We ran r2SCAN on r2SCAN+rVV10 geometries on a Ru atom (in C8H10O2Ru; bonded to 6 C, and to Pt of the surface) of the adsorbed product of the step Ru(dmbd)(CO)3 → Ru(dmbd)(CO)2* + CO* (dmbd = 2,3-dimethylbutadiene) on bare Pt(111) (coverage 0.94 per nm²) (remark: the program warned about the relaxation's electronic state; the product may have lower forms) and found that its Bader charge of Ru (ground state) is 0.67 e, its Bader charge of Ru (with the core hole, counting its charge) is 0.28 e and its adsorbate's gain of Bader electrons with the core hole (which overstates the charge transfer) is 1.03.

When a Si dangling bond (backed by three N) near the interface of SiO2 on Si3N4 (model 2) (2.3 Å into the amorphous Si3N4 from interface 1) is calculated with hybrid DFT (HSE06) (remark: one site in one model; this method missed its lab check), the isotropic Si-29 hyperfine coupling of the atom with the most spin (charge state 0) is -1200.6 MHz.

When Si(OEt)4 adsorbed on bare Si(100), with buckled dimers (p(2×2)) (coverage 0.85 per nm², intact) is calculated with r2SCAN+rVV10 (remark: this method missed its lab check; at best metastable, as a reacted form is lower in r2SCAN+rVV10), the adsorption energy (negative if bound) is -1.64 eV.

When cleavage along a (111) plane decorated with H interstitials in germanium (Fd-3m) (14.31 H per nm² or 2 per primitive cell of the plane, neutral cell, cut between atomic planes 2.46 Å apart) is calculated with DFT (r2SCAN) (remark: the guests by themselves already part the crystal; on a k-mesh that may miss the band edges), the calculated band gap (at a rigid opening of 2.2 Å) is 0.58 eV.

When the oxidation of the Si–Ge bond in the SiGe cluster model SiH(GeH3)(SiH3)-GeH3 by H2O2 in aqueous solution (3 further explicit waters, etchant at 1 mol/L, multistep oxidation) is calculated with ωB97M-V/SMD//B3LYP-D4 (remark: this method missed its lab check; ωB97M-V's barriers for Ge and SiGe are far above those from measured etch rates), the gas-phase electronic part of the Gibbs energy barrier at 25 °C is 63.7 kJ/mol, the continuum solvation part of the Gibbs energy barrier at 25 °C is 21.0 kJ/mol, the zero-point part of the Gibbs energy barrier at 25 °C is -2.0 kJ/mol, the thermal enthalpy part of the Gibbs energy barrier at 25 °C is -2.5 kJ/mol and the entropic (-TΔS) part of the Gibbs energy barrier at 25 °C is 59.6 kJ/mol.

We ran r2SCAN with HSE06 band edges on a Br dopant on a N site (BrN) in α-trisilicon tetranitride (on the 6c site with 3 Si neighbours at a mean 1.73 Å) (remark: a charge may not be stable; an unsure finite-size correction; the carriers may be the host's own; the host's gap may be too narrow) and found that its transition level above valence band (-2/-3) is 5.86 eV and its transition level below conduction band (-2/-3) is 0.28 eV.

When an O atom (bonded to 3 In and 1 Ga; 3.21 Å from the defect) at interstitial H (charge -1; as H on metal; nearest metals In at 1.8 Å, In at 1.9 Å, Ga at 3.1 Å, Ga at 3.3 Å and In at 3.3 Å) in amorphous In-Ga-Zn oxide (In:Ga:Zn = 10:1:1) is calculated with LAK on r2SCAN geometries (remark: such values missed their lab check; a learned potential made the glass; usually not the lowest form at this charge; includes a lasting rearrangement of the glass; the sign means little, as η is near 1), the quadrupole coupling C_Q of ¹⁷O is 2.31 MHz.

We ran ωB97M-V//ωB97X-D3(BJ) on the gas-phase dissociative ionization e⁻ + Mn(O2CH)2 → Mn(O2CH) + O2CH⁺ (rearranged) + 2 e⁻ (remark: not checked against measurements) and found that its thermochemical threshold energy at 0 K is 12.48 eV.

We ran r2SCAN+rVV10 on one Sn atom on a free-standing 1H-WS2 sheet with a WS3 vacancy complex cut from the top side, three S neighbours of the missing W being absent (where it lands from above) and found that its Bader charge of Sn is 0.67 e, its Hirshfeld moment of Sn is 0.00 μB, its net spin moment is 0 μB and its shortest Sn-W distance is 2.95 Å.

When gaseous HfF4(PH3) is calculated with PBE0-D3(BJ), the dipole moment is 4.41 D, the HOMO energy is -9.24 eV, the calculated HOMO-LUMO gap is 8.52 eV, the zero-point energy is 90.2 kJ/mol, the standard entropy at 298 K is 414 J/(mol K) and the harmonic wavenumber of the strongest infrared band is 632 cm-1.

When the gas-phase dissociative ionization e⁻ + Ga(SiH3) → Ga + SiH3⁺ + 2 e⁻ is calculated with CCSD(T)//ωB97X-D3(BJ) (remark: not checked against measurements), the thermochemical threshold energy at 0 K is 10.34 eV.

We ran ωB97M-V//ωB97X-D3(BJ) on the gas-phase dissociative electron attachment e⁻ + Mg(iPr)Cl → Mg(iPr)⁻ + Cl (remark: not checked against measurements) and found that its thermochemical threshold energy at 0 K is 3.98 eV.

We ran DFT (r2SCAN) on β-Ga2O3:Sn (C2/m) with [Sn] = 1.6×10²¹ cm⁻³ (4.17% of the Ga sites) (periodic array of neutral dopants, site beside 6 O, at the undoped r2SCAN lattice, site symmetry m) (remark: the same calculation in HSE06 missed its lab check) and found that its change from spin-orbit coupling in the optical effective mass (undoped host with as many electrons in rigid bands) is 0.0 %.

When the gas-phase reaction [InH2(OiPr)]2 → 2 InH2(OiPr) is calculated with a collision-limit estimate on CCSD(T)//PBE0-D3(BJ) (remark: not checked against measurements), the log10 of an upper bound on the high-pressure rate constant in s⁻¹ (200 °C) is -3.5, the log10 of an upper bound on the high-pressure rate constant in s⁻¹ (300 °C) is 0.7 and the log10 of an upper bound on the high-pressure rate constant in s⁻¹ (400 °C) is 3.7.

When CH3CHCH2 adsorbed on the Al/Sc termination of Al3Sc(111) is calculated with RPBE//rev-vdW-DF2 (remark: the same calculation in rev-vdW-DF2 missed its lab check), the adsorption energy (negative if bound) is 0.01 eV and the formation energy (against CH4(g) and H2(g)) is 3.05 eV.

When the silylation channel of the gas-phase TaBr5 + SiH4 reaction leading to Ta(SiH3)Br4 + HBr is calculated with r2SCAN-D4//ωB97X-D3(BJ) (remark: not checked against measurements), the reaction enthalpy at 298 K is 120.1 kJ/mol.